First-principles data

Crystal, Symmetry, Case, Functional, Remark, Result
Al(CH3)2I(ads) → Al(CH3)2(ads) + I(ads) on Al-terminated Al3Ta(110), -, -, harmonic transition-state theory on rev-vdW-DF2, this method missed its lab check on barriers, "log10 of the forward rate constant in s⁻¹ (200 °C) 9.3; log10 of the forward rate constant in s⁻¹ (300 °C) 9.8; log10 of the forward rate constant in s⁻¹ (400 °C) 10.1; log10 of the backward rate constant in s⁻¹ (300 °C, per site at unit coverages) 11.2; log10 of the reaction probability per collision from the gas (300 °C) 0.0"
amorphous SiO2 with 4.1 OH per nm², -, "reaction O-H* + Ru(EtCp)2 → O-Ru(EtCp)* + EtCpH (Ru(EtCp)2 = bis(ethylcyclopentadienyl)ruthenium) at a full inhibitor layer of (3-aminopropyl)triethoxysilane (bound by APTES + H* → SiC7H18NO2* + C2H6O; 1.4 per nm²), 1.45 nm² cell, gas at 10 Pa", transition-state theory on rev-vdW-DF2//r²SCAN+rVV10, not checked against measurements; an unconfirmed saddle; one patch of a glass that a learned potential made; the slab has a lower form; with estimated vibrations, Arrhenius activation energy of the reaction from the adsorbed state (250 °C) 2.66 eV; log10 of the rate constant of the reaction from the adsorbed state in s⁻¹ (250 °C) -14.6; log10 of the reverse rate constant in s⁻¹ (250 °C) 7.1; log10 of the reaction probability per collision (250 °C) -26.3
Ba-alloyed SrTiO3 perovskite with 1 Ba on the Sr sublattice per 4 formula units, -, "(111) film at +2% biaxial strain, space group Pm, pseudocubic axes a ≤ b ≤ c, single domain at 0 K and fixed strain", PBEsol, "the same calculation in r2SCAN+rVV10 missed its lab check; for one orientation of the dopants; the cell is polar, so this may be a frozen ferroelectric's response; omits the quantum motion that keeps real SrTiO3 non-polar", lowest principal static permittivity 44.8; middle principal static permittivity 73.2; highest principal static permittivity 129
low-density amorphous structure of InGaZnO4 at 4.75 grams per cubic centimetre, -, "In atom (neighbours O at 2.10, 2.14, 2.19 and 2.37 Å; nearest metal In at 3.06 Å; 2.04 Å from the defect) with the most spin in its sphere at an O vacancy (charge +1; the missing O was bonded to 3 In; nearest metals In at 2.0 Å, In at 2.3 Å, In at 2.4 Å, Ga at 3.3 Å and Ga at 3.7 Å)", HSE06 on r²SCAN geometries, a learned potential made the glass; this form is never the stable one in HSE06, net s spin on the atom (in its PAW sphere) 0.144 electrons; net p spin on the atom (in its PAW sphere) 0.058 electrons; net d spin on the atom (in its PAW sphere) 0.008 electrons
HfO2, P42/nmc, "interstitial Ti, with the pure elements as reservoirs", HSE06, a lower state may be missing; a hybrid suits this metal reservoir poorly; not checked against measurements, formation energy with Fermi level in mid gap -0.30 eV; most stable charge with Fermi level in mid gap 4 e; formation energy with Fermi level at valence band top (charge +4) -12.93 eV; formation energy with Fermi level at valence band top (charge +3) -9.59 eV; formation energy with Fermi level at valence band top (charge +2) -5.87 eV; formation energy with Fermi level at valence band top (charge +1) -1.43 eV
a polycrystalline C11b WSi2 interconnect line with a 1 nm nonconducting liner, -, "trench twice as deep as wide, 295 K, diffuse walls, grain length three times the conductor's width", PBEsol + a Boltzmann-Landauer line model, not checked against measurements; some of the line model's inputs missed their lab checks; the grain boundaries' resistance may depend on the cell; the grain boundaries' resistance may not be converged; another form of a grain boundary would change it, resistance per length (12 nm wide trench) 4440 Ω/μm
pentamolybdenum trisilicide (Mo5Si3), I4/mcm, "Si-on-Mo antisite, the 16k Mo site", LAK + defect scattering theory, not checked against measurements, residual resistivity in the dilute limit (averaged over directions) 39.7 μΩ cm per at.%
inward diffusion of H at the Ir(111) surface, -, "the most weakly bound atom of an adsorbed layer of 15.5 H atoms/nm² (9 per cell), with the others left on the surface, from its most stable site on the surface to that up to 2.15 Å deep, no tunneling", r²SCAN+rVV10 + harmonic transition-state theory on rescaled rev-vdW-DF2 geometries and vibrations, "not checked against measurements; a lower route may have been missed; rough, as the saddle is mainly a motion of other atoms", log10 of the rate constant in s⁻¹ (200 °C) 1.3; log10 of the rate constant in s⁻¹ (300 °C) 3.4; log10 of the rate constant in s⁻¹ (400 °C) 4.8
pristine tungsten (110) substrate, -, "Hf atom (bonded to 4 N) of intact adsorbed Hf(NMe2)4, surface coverage 0.88 nm⁻²", r²SCAN ΔSCF on r²SCAN+rVV10 geometries, "not checked against measurements; at best metastable, as a reacted form is lower; less sure for a transition metal in a compound", "core-level Hf 4f7/2 binding-energy shift (relative to Hf bonded to 4 N in gaseous Hf(NMe2)4, after adding the adsorbate-free surface's work function) -0.24 eV; initial-state part of the Hf 4f7/2 shift (relative to Hf bonded to 4 N in gaseous Hf(NMe2)4, after adding the adsorbate-free surface's work function) 2.18 eV; final-state (screening) part of the Hf 4f7/2 shift (relative to Hf bonded to 4 N in gaseous Hf(NMe2)4, after adding the adsorbate-free surface's work function) -2.42 eV"
gas-phase reaction B(CF3)⁻ → B⁻ + CF3, -, -, ωB97M-V//ωB97X-D3(BJ), not checked against measurements, dissociation energy at 0 K 4.14 eV
CHCCH(ads) → CHC(ads) + CH(ads) on CoSi2(111) with Si termination, -, -, optB88-vdW//rev-vdW-DF2, not checked against measurements, reaction energy (each species adsorbed separately) 0.95 eV
gas-phase reaction WF6 + SiCl(OSiH3)3 → WClF5 + SiF(OSiH3)3, -, second reactant: a molecular model of a chloride; surface modeled: silica, PW6B95-D3(BJ)//ωB97X-D3(BJ), not checked against measurements, reaction enthalpy at 298 K -18.5 kJ/mol
"Cr(CO)6 on unpassivated, bare Cu(111)", -, "coverage 1.14 per nm², reacted: split into CrC5O5 (on Cu) and CO (on Cu), 1 Cr-C bond opened", r²SCAN+rVV10, this method missed its lab check; other products may be lower, reactive adsorption energy from the gas (negative if exothermic) -1.46 eV
"Ta(NH)Cl2_ads → Ta(HCl)NCl_ads on TaN(10-11) (ε phase, N surface termination)", -, -, rev-vdW-DF2, this method puts whole depositions too far uphill, reaction energy (each species adsorbed separately) 2.32 eV
wurtzite gallium nitride, P6_3mc, "defect pair of a Fe-on-Ga substitution and a vacant Ga site, charge -3, spin 5/2, about C1 symmetry, nucleus: Ga with 4 N at 1.85 to 1.99 Å, 3.14 Å from the atom with the most spin", HSE06, the isotropic part lacks core polarization, principal ⁶⁹Ga hyperfine value (smallest in size) 17.2 MHz; principal ⁶⁹Ga hyperfine value (middle in size) 17.9 MHz; principal ⁶⁹Ga hyperfine value (largest in size) 22.3 MHz
pristine molybdenum (110) substrate, -, "C atom (bonded to 3 H and O; one of 4 alike) of intact adsorbed Hf(OMe)4, surface coverage 0.89 nm⁻²", RPBE ΔSCF on r²SCAN+rVV10 geometries, not checked against measurements, "core-level C 1s binding-energy shift (relative to C bonded to 3 H and O in gaseous Hf(OMe)4, after adding the adsorbate-free surface's work function) -1.38 eV"
clean β-Si3N4(0001) slab, -, "Cl atom (bonded to Si of the surface; Cl-surface Si 2.02 Å; one of 3 alike) of the adsorbed product of the step HfCl3* → HfCl2* + Cl* (earlier: HfCl4 dissociates at its bond to Cl), surface coverage 0.67 nm⁻²", HSE06 ΔSCF on r²SCAN+rVV10 geometries, "its lab check passed, but had no case like this; the surface is metastable, as it has a lower form; the product may have lower forms", "core-level Cl 2p3/2 binding energy (from the vacuum level of the adsorbate-free surface, calibrated to one measured line) 204.51 eV"
gaseous ZrMeCl3, -, name: trichloro(methyl)zirconium, ωB97X-D3(BJ), -, Zr-C distance 2.172 Å; Zr-Cl distance (center to ligand) 2.326 Å; smallest C-Zr-Cl angle 105 degrees; largest C-Zr-Cl angle 106 degrees; Cl-Zr-Cl angle 113 degrees
one boron atom replacing a host atom in the outermost atomic plane of the stepped (10-15) face of ruthenium, -, -, rev-vdW-DF2, this method missed its lab check on pure metals, "substitution energy (B taken from gaseous BH3 minus 3/2 H2, Ru returned to solid Ru) -1.31 eV; segregation energy (from the like site 3.9 Å deep, negative if this site is favored) -2.20 eV"
Cl* on Rh(211) with 7.5 pre-adsorbed O* per nm², -, 1.07 nm² of surface per periodic cell, rev-vdW-DF2, this method missed its lab check on clean surfaces, adsorption energy (negative if bound) -3.15 eV; change in adsorption energy from the clean surface (positive if weaker) 0.73 eV
Cu in place of one Co atom 0.9 Å below the Co/Si-terminated CoSi(100) surface, -, -, BEEF-vdW on rescaled rev-vdW-DF2 geometries, the same calculation in rev-vdW-DF2 missed its lab check on pure metals; the clean slab may be magnetic, "substitution energy (Cu taken from solid Cu, Co returned to ferromagnetic solid Co) 0.91 eV"
"Si-Si bond scission (Si cluster model: Si(SiH3)2(OH)-SiH3, etchant: HF + CH3COOH, solvent: water)", -, "3 additional explicit water molecules, 1 M preassociated etchant, associative pathway", PBE0-D3(BJ)/SMD//B3LYP-D4, this method missed its lab check, "Gibbs energy barrier at 25 °C (largest rise from the reactants or any minimum reached first) 92.5 kJ/mol; log10 of the Eyring rate per bond in s⁻¹ (25 °C, 1 mol/L of preassociated etchant) -3.4"
hydrogen transfer from adsorbed CHNH2 to the Si-terminated (10-11) surface of hexagonal MoSi2 to form adsorbed CHNH, -, -, r²SCAN+rVV10//rev-vdW-DF2, the same calculation in rev-vdW-DF2 missed its lab check, activation barrier from the adsorbed reactant 1.00 eV
loss of H⁺ from the neutral complex [Zr(C2H4NO2)(OH)3(H2O)] to give [Zr(C2H4NO2)(OH)4]⁻ in water, -, "ligand, in any protonation state: glycinate", ωB97M-V/SMD//B3LYP-D4 with 12 explicit outer waters, this method missed its lab check; the method's mean absolute error on like measurements is 1.6 log units, pKa at 25 °C 7.6; standard Gibbs energy of reaction at 25 °C 43.2 kJ/mol